Calculated properties

We ran optPBE-vdW on orthorhombic BiIZn (#63) and found that its formation energy is -0.4 eV per atom.